amorphous In-Ga-Zn oxide (In:Ga:Zn = 4:1:1), Ga atom (bonded to 5 O; 2.70 Å from the defect) at interstitial H (charge +1; as a hydroxyl; nearest metals In at 2.7 Å, Ga at 2.7 Å, In at 2.7 Å, In at 2.8 Å and In at 2.9 Å); LAK on r2SCAN geometries (remark: such values missed their lab check; a learned potential made the glass); ⁷¹Ga C_Q: -15.7 MHz
sphalerite (zinc monosulfide), Cu_Zn defect, minimum-energy configuration at every charge state; HSE06 (remark: not checked against measurements); (0/-) CTL above the VBM: 1.07 eV; pressure coefficient of ε(0/-1) − E_V: -9 meV/GPa; pressure coefficient of the depth of the (0/-1) charge transition level below the conduction band edge: 72 meV/GPa [expt.: ZnS (zinc blende, F-43m): defect level above the valence band 1.2 eV (for Cu, acceptor)]
4H-SiC (P63mc), V on C's site, 4H polytype, quasi-cubic (k) C site, neutral, 3 unpaired electrons, V relaxed off the site, like an interstitial beside a vacancy, 1e20 defects/cm³, averaged over directions; PBEsol (partly with r2SCAN force constants) + T-matrix and Boltzmann transport (remark: the same calculation in r2SCAN missed its lab check; leaves out scattering by the defect's spin or reorientation; from a small supercell, whose images affect the defect strongly); LTC at 300 K with the defect modelled solely by its mass difference ΔM: 245 W/m·K; lattice thermal conductivity at 300 K with defect scattering from force-constant changes only: 183 W/m·K
electron-attachment-induced cleavage of vapor-phase NbF4 into neutral NbF3 and the atomic fluorine anion; CCSD(T)//ωB97X-D3(BJ) (remark: not checked against measurements; a ground state's spin is unsure); thermodynamic threshold energy at 0 K: 2.36 eV
hafnium(IV) silicate (I4_1/amd), P_Si defect, charge 0, spin 1/2, about C2 symmetry, nucleus: O with 1 Si at 1.63 Å and 2 Hf at 2.12 to 2.26 Å, 3.31 Å from the atom with the most spin, mean of 2 alike; HSE06 (remark: this charge is never the stable one); a_iso(¹⁷O): -6.71 MHz; ¹⁷O dipolar hyperfine coupling T (A∥ = a_iso + 2T): -0.97 MHz; eQV_zz/h at the ¹⁷O nucleus: -2.70 MHz; asymmetry parameter of the electric-field-gradient (EFG) tensor: 0.89; Voronoi spin population of the atom: 0.015 electrons; local s-channel spin population (PAW-sphere projection): 0.001 electrons
SnO2 (P42/mnm) doped on the Sn site at an atomic ratio Ti/(Ti+Sn) of 4.17% (1.1×10²¹ cm⁻³), neutral dopants in a periodic supercell, undoped r2SCAN lattice parameters, without SOC; r2SCAN (remark: not checked against measurements); VBM energy of the doped crystal relative to the pristine VBM, after alignment at the host cores: 0.035 eV; Bloch character retained by the valence band edge: 99 %; percentage contribution of titanium to the valence band maximum (VBM): 0.0 %; shift of the conduction band minimum on doping, referenced to the host atomic cores: 0.146 eV; retained spectral weight at the conduction band minimum (CBM): 95 %; Ti character at the bottom of the conduction band: 0.8 %
CuCl(110) facet, reaction Cu* + Cl* + 2 CNCH3(g) → Cu vacancy + CuCl(CNCH3)2(g) at a top Cu atom (originally bonded to 3 Cl), 1.60 nm² slab cell; RPBE//r2SCAN+rVV10 (remark: not checked against measurements; the whole slab distorted, so it may not be the real surface); overall energy of reaction per atom etched: -1.03 eV
freestanding (001)-oriented monoclinic HfO2 (P21/c) thin film with a thickness of 6 cation layers, no adsorbates; HSE06 on r2SCAN+rVV10 geometries (remark: not checked against measurements; the k-mesh can miss a band edge); ionization energy averaged over both surfaces: 8.11 eV; electron affinity averaged over both surfaces: 2.85 eV; theoretical electronic band gap (counting any surface states): 5.26 eV
the reaction CHCHCHCC* → CHCHCC* + CH* on Al-terminated Al3Ta(110); r2SCAN+rVV10//rev-vdW-DF2 (remark: the same calculation in rev-vdW-DF2 missed its lab check); activation energy (E_a) relative to the adsorbed reactant state: 1.74 eV
electron-attachment-induced cleavage of vapor-phase CHI into neutral CI and the atomic hydrogen anion; PBE0-D3(BJ)//ωB97X-D3(BJ) (remark: not checked against measurements; a ground state's spin is unsure); thermodynamic threshold energy at 0 K: 2.76 eV
low-density a-InGaZnO4 model with ρ = 4.75 g·cm⁻³, O atom (neighbours Ga at 1.82 Å (which has 4 O), Zn at 1.88 Å (3 O), In at 2.54 Å (4 O); 3.37 Å from the defect) at an O vacancy (charge 0; the missing O was bonded to 2 In and 1 Ga; nearest metals In at 1.5 Å, Ga at 1.9 Å, Zn at 3.0 Å, In at 3.1 Å and Ga at 3.4 Å); HSE06 on r2SCAN geometries (remark: such values missed their lab check; a learned potential made the glass; includes a lasting rearrangement of the glass); ¹⁷O quadrupole coupling C_Q (eQV_zz/h): -6.43 MHz; EFG tensor asymmetry: 0.70
Cl–Si(100)(2×1) with one Si–Cl bond per dimer atom, O atom (in O2S; bonded to S) of reacted SO2 (inserted into a surface Si-Si bond), coverage 0.85 × 10¹⁴ cm⁻²; HSE06 ΔSCF on r2SCAN+rVV10 geometries (remark: not checked against measurements; other products may be lower); ΔE_B(O 1s) relative to S-bonded O in SO2 gas: -3.54 eV
amorphous In-Ga-Zn oxide (In:Ga:Zn = 2:3:1), Ga atom (bonded to 4 O; 3.74 Å from the defect) at an O vacancy holding one H (charge -1; as H on metal; the missing O was bonded to 2 In and 1 Ga; nearest metals Ga at 1.8 Å, In at 2.2 Å, In at 2.2 Å, Ga at 3.4 Å and In at 3.5 Å); HSE06 on r2SCAN geometries (remark: such values missed their lab check; a learned potential made the glass; it may ionize in a larger cell; metals trap two of the electrons, and in HSE06 such forms are almost never as stable as charge +1; includes a lasting rearrangement of the glass; the sign means little, as η is near 1); ⁷¹Ga C_Q: 9.2 MHz
H atom transfer from adsorbed CH3CH2CH2CH3 to the Si-terminated NbSi2(10-12) surface, leaving CH3CH2CH2CH2*; harmonic transition-state theory on r2SCAN+rVV10//rev-vdW-DF2 (remark: the same calculation in rev-vdW-DF2 missed its lab check on barriers; the surface itself rearranges); log10 of the forward rate constant in s⁻¹ at 200 °C: 1.4; log10 of the forward rate constant in s⁻¹ at 300 °C: 3.2; log10 of the forward rate constant in s⁻¹ at 400 °C: 4.4; log10 of the reverse reaction rate per site in s⁻¹ at unit coverages and 300 °C: -0.5; reactive sticking coefficient at 300 °C (log10): -9.0
α-quartz silicon(IV) oxide, C_Si–Li_i, charge state +1, C2 symmetry; r2SCAN; interatomic distance d_C–O from the defect C, averaged over 2 adjacent O atoms: 1.365 Å; net integrated spin magnetization: 0 μB
one Y atom on free-standing graphene with a single C vacancy; r2SCAN+rVV10 (remark: this method missed its lab check); depth of the deepest binding site below the free-atom energy (positive if bound): 6.32 eV; E_TS − E_free atom for penetration through the sheet: -0.96 eV; formation energy at the most stable site, referenced to bulk Y: -1.98 eV; transition-state energy for passing through the sheet, relative to bulk Y: 3.37 eV; most favorable site energy, adatom on the perfect sheet as reference: -4.57 eV; energy at the through-sheet saddle point with respect to an adatom on the defect-free sheet: 0.79 eV